DFT results

Compound  Space group  System  Theory  Remark  Result
RhFeF6  #148  -  DFT-r2SCAN  -  B_0 41 GPa
InSrN  #129  -  AM05  -  average DOS within approximately ±0.4 eV of the Fermi level 0.168 states/eV per atom
PdTeSe  P21/c  +1.6% uniaxial strain along [010]  r²SCAN+rVV10  -  average DOS within approximately ±0.4 eV of the Fermi level 0.525 states/eV per atom; strain energy per atom 0.790 meV/atom; applied uniaxial stress (σ > 0 for tension) 0.812 GPa
IrSrO3  #74  -  PET-OMat-S (machine-learned potential)  without LO-TO splitting  highest optical phonon frequency at Γ 619 1/cm
Zn5MgS2Se4  #8  -1% [001] uniaxial strain  DFT-PBEsol  -  strain energy per atom 0.681 meV/atom; applied uniaxial stress (σ > 0 for tension) -0.995 GPa
Al5P4Sb  #160  (0001) biaxial strain, ε = -0.5%  DFT-HSE06  -  computed minimum vertical band gap 1.425 eV
Ca3SeO6  #148  -  r²SCAN0  -  computed VBM–CBM gap 6.0 eV
TaNaAs2  #122  -  rSCAN  -  electron band mass 0.79 m₀
In2Br4ICl  #8  -  rVV10  -  lowest zone-centre optic mode frequency (negative when imaginary) 47.67 1/cm
Ba4N2HI  #166  +1.5% [0001] uniaxial strain  DFT-HSE06  -  computed minimum vertical band gap 2.108 eV
Al3GaP2Bi2  #5  -  DFT-HSE06  -  mass per unit volume 5.143 g/cm³; avg. NN distance r_NN 2.475 Å; unit cell dimension a 13.07 Å; lattice constant b 5.909 Å; unit-cell edge length c 5.910 Å; interaxial angle β in the conventional cell 116.8 degrees
CuSr2Ba2  #123  -  DFT-HSE06  -  average DOS within approximately ±0.2 eV of the Fermi level 0.909 states/eV per atom
EuMn2Sb2  P-3m1  -  DFT-HSE06  not the ground state  average DOS within approximately ±0.2 eV of the Fermi level 0.054 states/eV per atom; spin polarization ratio near the Fermi energy -42.91 %; largest local spin magnetic moment μ_spin 7.066 μB
Al3In  #65  -  DFT-HSE06  -  ΔE_f 0.2 eV atom⁻¹
VTiN2  #12  -  DFT-PBEsol  -  cell volume per atom 9 Å3/atom
Ti2AgCu  P4mm  -  DFT-PBEsol  -  Debye temperature from elastic wave velocities 390.5 K